{"formula": "Cr-substituted polar orthorhombic Hf₀.₅Zr₀.₅O₂ with Cr on 18.8% of cation sites and 4.69% of the O sites vacant to compensate it", "case": "zero external stress, one Hf₁₃Zr₁₃Cr₆O₆₁ SQS supercell, one domain, index 1 for the long axis and 3 for the polar axis, pointing along P relative to fluorite", "xc": "r2SCAN", "remark": "not checked against measurements", "elastic modulus C11 [GPa]": 250, "elastic modulus C22 [GPa]": 339, "elastic modulus C33 [GPa]": 316, "elastic modulus C23 [GPa]": 98, "elastic modulus C13 [GPa]": 62, "elastic modulus C12 [GPa]": 104}
{"formula": "polar orthorhombic (Pca21) ZrO2 with Lu on 6.25% of the cation sites and Ta on 6.25% of the cation sites", "case": "stress-free, one quasi-random Zr28Lu2Ta2O64 cell, single domain, axis 1 the long one and 3 along the polarization as counted from fluorite", "xc": "PBEsol", "remark": "not checked against measurements", "elastic modulus C11 [GPa]": 359, "elastic modulus C22 [GPa]": 372, "elastic modulus C33 [GPa]": 359, "elastic modulus C23 [GPa]": 125, "elastic modulus C13 [GPa]": 111, "elastic modulus C12 [GPa]": 143}
{"formula": "hexagonal wurtzite Al₀.₆₇Sc₀.₃₃N with a cation-site Hf fraction of 4.17% and an anion-site C fraction of 4.17%", "case": "zero stress, single Al₃₀Sc₁₆Hf₂C₂N₄₆ SQS, monodomain state", "xc": "HSE06", "remark": "not checked against measurements", "elastic modulus C11 [GPa]": 308, "elastic modulus C12 [GPa]": 155, "elastic modulus C13 [GPa]": 133, "elastic modulus C33 [GPa]": 190, "elastic modulus C44 [GPa]": 110}
{"formula": "polar orthorhombic HfO₂ (S.G. 29, Pca21), 1.56% O site vacancies, uncompensated", "case": "single-domain (111)-oriented film, -2% biaxial strain, Hf₃₂O₆₃ supercell, axis 1 along the long axis, axis 3 along the polarization referenced to fluorite", "xc": "r2SCAN+rVV10", "remark": "not checked against measurements", "elastic modulus C11 [GPa]": 457, "elastic modulus C22 [GPa]": 428, "elastic modulus C33 [GPa]": 393, "elastic modulus C23 [GPa]": 142, "elastic modulus C13 [GPa]": 143, "elastic modulus C12 [GPa]": 191}
{"formula": "wurtzite AlN doped with 33.3% Y on the cation sites", "case": "single-domain (0001) epitaxial film, -3% biaxial strain, alloy modeled by one Al₃₂Y₁₆N₄₈ SQS", "xc": "r2SCAN+rVV10", "remark": "not checked against measurements", "elastic modulus C11 [GPa]": 258, "elastic modulus C12 [GPa]": 138, "elastic modulus C13 [GPa]": 134, "elastic modulus C33 [GPa]": 281, "elastic modulus C44 [GPa]": 49}
{"formula": "Al-substituted polar orthorhombic HfO₂ with Al on 12.5% of cation sites and 3.12% of the O sites vacant to compensate it", "case": "coherently strained (001) film, -2% biaxial, disorder represented by one Hf₂₈Al₄O₆₂ quasirandom cell, single ferroelectric domain, 1-axis long, 3-axis parallel to the fluorite-referenced polarization", "xc": "r2SCAN", "remark": "not checked against measurements; a more distorted form of the stress-free polar phase is lower", "elastic modulus C11 [GPa]": 325, "elastic modulus C22 [GPa]": 385, "elastic modulus C33 [GPa]": 386, "elastic modulus C23 [GPa]": 131, "elastic modulus C13 [GPa]": 78, "elastic modulus C12 [GPa]": 147}
{"formula": "wurtzite GaN doped with 25% Gd on the cation sites", "case": "zero stress, single Ga₃₆Gd₁₂N₄₈ SQS, monodomain state", "xc": "PBEsol", "remark": "not checked against measurements", "elastic modulus C11 [GPa]": 242, "elastic modulus C12 [GPa]": 121, "elastic modulus C13 [GPa]": 110, "elastic modulus C33 [GPa]": 239, "elastic modulus C44 [GPa]": 63}
{"formula": "Y-substituted polar orthorhombic Hf₀.₅Zr₀.₅O₂ with Y on 12.5% of cation sites and 3.12% of the O sites vacant to compensate it", "case": "coherently strained (111) film, -2% biaxial, disorder represented by one Hf₁₄Zr₁₄Y₄O₆₂ quasirandom cell, single ferroelectric domain, 1-axis long, 3-axis parallel to the fluorite-referenced polarization", "xc": "r2SCAN+rVV10", "remark": "not checked against measurements", "elastic modulus C11 [GPa]": 380, "elastic modulus C22 [GPa]": 402, "elastic modulus C33 [GPa]": 403, "elastic modulus C23 [GPa]": 145, "elastic modulus C13 [GPa]": 140, "elastic modulus C12 [GPa]": 165}
{"formula": "wurtzite AlN doped with 33.3% Gd on the cation sites", "case": "zero stress, single Al₃₂Gd₁₆N₄₈ SQS, monodomain state", "xc": "LDA", "remark": "not checked against measurements", "elastic modulus C11 [GPa]": 244, "elastic modulus C12 [GPa]": 132, "elastic modulus C13 [GPa]": 124, "elastic modulus C33 [GPa]": 230, "elastic modulus C44 [GPa]": 66}
{"formula": "wz-ZnO:Na,Y with 4.17% Na and 4.17% Y as percentages of all cation sites", "case": "zero stress, single Zn₄₄Na₂Y₂O₄₈ SQS, monodomain state", "xc": "r2SCAN+rVV10", "remark": "not checked against measurements", "elastic modulus C11 [GPa]": 195, "elastic modulus C12 [GPa]": 127, "elastic modulus C13 [GPa]": 113, "elastic modulus C33 [GPa]": 186, "elastic modulus C44 [GPa]": 35}
{"formula": "o-Hf₀.₅Zr₀.₅O₂ (Pca2₁, polar)", "case": "coherently strained (111) film, 0% biaxial, disorder represented by one Hf₁₆Zr₁₆O₆₄ quasirandom cell, single ferroelectric domain, 1-axis long, 3-axis parallel to the fluorite-referenced polarization", "xc": "r2SCAN", "remark": "not checked against measurements", "elastic modulus C11 [GPa]": 374, "elastic modulus C22 [GPa]": 404, "elastic modulus C33 [GPa]": 395, "elastic modulus C23 [GPa]": 130, "elastic modulus C13 [GPa]": 108, "elastic modulus C12 [GPa]": 143}
{"formula": "wz-AlN:Ca,V with 4.17% Ca and 2.08% V as percentages of all cation sites", "case": "zero stress, single Al₄₅Ca₂VN₄₈ SQS, monodomain state", "xc": "r2SCAN+rVV10", "remark": "not checked against measurements", "elastic modulus C11 [GPa]": 374, "elastic modulus C12 [GPa]": 138, "elastic modulus C13 [GPa]": 112, "elastic modulus C33 [GPa]": 344, "elastic modulus C44 [GPa]": 112}